Calculated properties

Formula; Case; Functional; Remark; Result
SiH3N(CH3)2(ads) → SiH2N(CH3)2(ads) + H(ads) on Mo3Si(110) (Si termination, Mo precoverage 17.7 nm⁻²); slab cell with a surface area of 1.35 nm²; optB88-vdW//rev-vdW-DF2; "the same calculation in rev-vdW-DF2 missed its lab check on clean surfaces' barriers; it may split as it lands; the saddle is mainly another motion than the bond's breaking"; barrier height from the adsorbed reactant to the transition state 0.41 eV
amorphous-phase MgSiO3; reaction Si-O + H2 → Si-H + H-O of one molecule with one Si-O bond, clean amorphous host at a representative Si–O bond (1.73 Å), attacked Si environment 4 O, leaving O environment 2 Si + 1 Mg at 94° and 158° to the bond; r2SCAN+rVV10; a learned potential made the glass; "atoms-in-molecules (AIM) charge on the Si undergoing attack 3.22 e; Bader charge on the leaving O atom -1.67 e"